Task: estimate the LAK result for hexagonal ThIrAl (P-62m, #189) (in the unit cell of ThIrGa).
Answer: DOS within ~0.2 eV of E_F 0.571 states/eV per atom

Task: estimate the DFT (LDA) result for TiWGe (P-62m).
Answer: DOS within ~0.2 eV of E_F 0.895 states/eV per atom

Task: estimate the TPSS result for orthorhombic TiIrO4 (Cmmm, #65).
Answer: DOS within ~0.2 eV of E_F 0.366 states/eV per atom

Q: What does r2SCAN+rVV10 give for trigonal NbMoSSe3 (P3m1, #156) (under uniaxial strain of +2% in the [1-100] direction)?
A: The DOS within ~0.2 eV of E_F is 0.444 states/eV per atom.

Task: estimate the DFT-PBEsol result for tetragonal Th2SbN2 (I4/mmm, #139) (under biaxial strain of -3% in the (001) plane).
Answer: DOS within ~0.2 eV of E_F 0.183 states/eV per atom, strain energy 24.49 meV per atom and average in-plane stress (tensile positive) -6.116 GPa

Task: estimate the PBE+D3(BJ) result for NiIn2Bi2 (I4mm).
Answer: DOS within ~0.2 eV of E_F 0.548 states/eV per atom

Q: What does DFT-PBEsol give for trigonal CaAl2Si2 (P-3m1, #164) (under biaxial strain of +2% in the (0001) plane)?
A: The DOS within ~0.2 eV of E_F is 0.171 states/eV per atom, the strain energy is 8.191 meV per atom and the average in-plane stress (tensile positive) is 3.039 GPa.

Q: What does PW91 give for trigonal Ga2Cu (P-3m1, #164) (in the unit cell of Al2Cu)?
A: The DOS within ~0.2 eV of E_F is 0.276 states/eV per atom and the average Fermi velocity is 10.59 10⁵ m/s.

Task: estimate the DFT (LDA) result for a sheet of HfTiSe4 (+4% uniaxial strain along a shortest lattice vector, other dimensions held).
Answer: DOS within ~0.2 eV of E_F 0.113 states/eV per atom, strain energy 12.77 meV per atom and σ_2D (uniaxial, tensile positive) 2.635 N/m

Q: What does DFT-PBE give for hexagonal Ta2W3N5 (P-6m2, #187)?
A: The DOS within ~0.2 eV of E_F is 0.354 states/eV per atom.

Task: estimate the r2SCAN+rVV10 result for monoclinic Fe3CoB4 (Pm, #6) (under uniaxial strain of +2% in the [001] direction).
Answer: DOS within ~0.2 eV of E_F 0.567 states/eV per atom, spin polarisation in the vicinity of the Fermi level -30.47 % and highest spin moment of any atom 2.108 μB

Q: What does DFT-PBEsol give for orthorhombic WMoN2 (Pmm2, #25) (+4.5% shear deformation between [010] and [100])?
A: The DOS within ~0.2 eV of E_F is 0.521 states/eV per atom, the average Fermi velocity is 5.362 10⁵ m/s, the strain energy is 8.512 meV per atom and the shear stress τ is 5.774 GPa.

Q: What does DFT-PBEsol give for Ta2ReMoP4 (Pmm2)?
A: The DOS within ~0.2 eV of E_F is 0.492 states/eV per atom.

Q: What does DFT-PBEsol give for NbCo2Pt (P4/mmm) (+2% uniaxial strain along [110], other dimensions held)?
A: The DOS within ~0.2 eV of E_F is 0.542 states/eV per atom, the average Fermi velocity is 3.038 10⁵ m/s, the spin polarisation in the vicinity of the Fermi level is -38.80 %, the highest spin moment of any atom is 0.469 μB, the strain energy is 6.951 meV per atom and the uniaxial stress σ (positive in tension) is 8.826 GPa.

Q: What does DFT-PBE give for orthorhombic Nb2Mo5 (Fmmm, #69)?
A: The DOS within ~0.2 eV of E_F is 0.535 states/eV per atom.

Q: What does DFT-PBEsol give for orthorhombic Pt2GeSi (Pmma, #51) (under biaxial strain of +1% in the (001) plane)?
A: The DOS within ~0.2 eV of E_F is 0.171 states/eV per atom and the average in-plane stress (tensile positive) is 2.408 GPa.

Q: What does PW91 give for Li3SeS2 (P4/mmm) (at 10 GPa)?
A: The DOS within ~0.2 eV of E_F is 0.260 states/eV per atom.

Task: estimate the SCAN result for body-centered cubic Nb (at 4 GPa).
Answer: DOS within ~0.2 eV of E_F 1.433 states/eV per atom and average Fermi velocity 5.919 10⁵ m/s

Q: What does PW91 give for orthorhombic ZrSi2 (Fddd, #70) (under biaxial strain of +3% in the (001) plane)?
A: The DOS within ~0.2 eV of E_F is 0.347 states/eV per atom.

Q: What does LDA (VWN) give for rhombohedral K4PtNi (R-3m, #166) (remark: doubtful)?
A: The DOS within ~0.2 eV of E_F is 0.655 states/eV per atom.

Q: What does DFT-PBE give for trigonal TiCr3Al2C2 (P3m1, #156) (+2.25% shear deformation between [1-100] and [11-20])?
A: The DOS within ~0.2 eV of E_F is 0.612 states/eV per atom.

Q: What does vdW-DF-cx give for rock-salt TiN?
A: The DOS within ~0.2 eV of E_F is 0.407 states/eV per atom, the average Fermi velocity is 7.285 10⁵ m/s, the Voigt–Reuss–Hill shear modulus is 198.1 GPa, the Hill-averaged Young's modulus is 484.2 GPa, the stiffness matrix element C11 is 629.1 GPa and the stiffness matrix element C12 is 120.7 GPa.
In experiments on TiN (Fm-3m), the shear modulus is 192 GPa (cubic), the Young's modulus is 440 GPa, the C11 is 625 GPa (cubic) and the C12 is 171 GPa (cubic).

Q: What does DFT (LDA) give for orthorhombic TaRuIrCo (Pmmm, #47) (under uniaxial strain of +3.6% in the [010] direction)?
A: The DOS within ~0.2 eV of E_F is 0.907 states/eV per atom and the average Fermi velocity is 3.729 10⁵ m/s.

Q: What does DFT-PBEsol give for rutile NbO2 (P42/mnm, #136)?
A: The DOS within ~0.2 eV of E_F is 0.497 states/eV per atom and the energy difference ΔE with respect to the C2/m phase is -14.53 meV per atom.